Simulation summary

When monoclinic Ba3 Cu1 O9 Sb2 (No. 9) is calculated with r2SCAN+U, the average net Bader charge per Ba atom is 1.61 e, the average net Bader charge per Cu atom is 1.21 e, the average net Bader charge per Sb atom is 3.01 e and the average net Bader charge per O atom is -1.34 e.

We ran DFT (r2SCAN) on orthorhombic Au3 In1 La4 (No. 25) and found that its average net Bader charge per La atom is 1.43 e, its average net Bader charge per Au atom is -1.54 e and its average net Bader charge per In atom is -1.10 e.

We ran DFT (r2SCAN) on tetragonal Mg1 Ni4 Zn8 (No. 139) and found that its average net Bader charge per Mg atom is 1.61 e, its average net Bader charge per Ni atom is -0.44 e and its average net Bader charge per Zn atom is 0.02 e.

When rhombohedral In1 O12 P3 Ti2 (No. 167) is calculated with r2SCAN+U, the average net Bader charge per In atom is 0.94 e, the average net Bader charge per Ti atom is 2.52 e, the average net Bader charge per P atom is 3.91 e and the average net Bader charge per O atom is -1.48 e.

When cubic Mg5 Pt10 Si16 (No. 216) is calculated with DFT (r2SCAN), the average net Bader charge per Mg atom is 1.63 e, the average net Bader charge per Pt atom is -1.82 e and the average net Bader charge per Si atom is 0.63 e.

We ran DFT (r2SCAN) on rhombohedral Ce1 Cs2 O12 Te3 (No. 166) and found that its average net Bader charge per Cs atom is 0.91 e, its average net Bader charge per Ce atom is 2.46 e, its average net Bader charge per Te atom is 3.50 e and its average net Bader charge per O atom is -1.23 e.

When monoclinic N6 Na3 Pa1 U2 (No. 12) is calculated with DFT (r2SCAN), the average net Bader charge per Na atom is 0.84 e, the average net Bader charge per Pa atom is 2.50 e, the average net Bader charge per U atom is 2.35 e and the average net Bader charge per N atom is -1.62 e.

When LaAu2Sn3 (C2/m) is calculated with DFT (r2SCAN), the average net Bader charge per La atom is 1.51 e, the average net Bader charge per Au atom is -1.06 e and the average net Bader charge per Sn atom is 0.20 e.

We ran DFT (r2SCAN) on orthorhombic Ga10 Ni1 Y3 (No. 47) and found that its average net Bader charge per Y atom is 1.64 e, its average net Bader charge per Ni atom is -0.61 e and its average net Bader charge per Ga atom is -0.43 e.

We ran DFT (r2SCAN) on hexagonal Sb3 Se1 Zr5 (No. 193) and found that its average net Bader charge per Zr atom is 1.22 e, its average net Bader charge per Sb atom is -1.60 e and its average net Bader charge per Se atom is -1.33 e.

We ran DFT (r2SCAN) on Mg2Al (P-62m) and found that its average net Bader charge per Mg atom is 1.39 e and its average net Bader charge per Al atom is -2.78 e.

We ran DFT (r2SCAN) on cubic B6 Mg4 O12 Se1 (No. 217) and found that its average net Bader charge per Mg atom is 1.74 e, its average net Bader charge per B atom is 2.45 e, its average net Bader charge per O atom is -1.67 e and its average net Bader charge per Se atom is -1.62 e.